Computed values

[r2SCAN] MoTa2W3 (space group Amm2): theoretical band gap = 0.0 eV